Calculated properties

With DFT-PBEsol, we obtain for TiMoVO6 (P-31c) a formation energy of -2.48 eV/atom.
With MACE-MPA-0 (machine-learned potential), we obtain for YMn₂Co₂ (I4/mmm) (-1% biaxial strain in the (110) plane) a volume of 15.3 Å³/atom.